According to PBEsol, a free-standing 2D crystal of MgI2 has a valence band maximum below the vacuum level of 6.6 eV.
At the LDA level, the (11-20) Ga4AlP2As3 surface (R3m) (d_slab = 3.9 Å) shows a valence band maximum below the vacuum level of 5.6 eV.